DFT results

LiInW2O8 [C2/c], at 300 kelvin by r2SCAN meta-GGA -> lattice thermal conductivity (a) 3.3 W/(m K), lattice thermal conductivity (b) 2.6 W/(m K), lattice thermal conductivity (c) 5.4 W/(m K)
Ag4TeO5 [I4/m], electrons by HSE06 + SOC -> Seebeck coefficient at 300 K (doping 1e+18 per cm³) -395 μV/K, Seebeck coefficient at 300 K (doping 1e+19 per cm³) -208 μV/K, Seebeck coefficient at 300 K (doping 1e+20 per cm³) -69 μV/K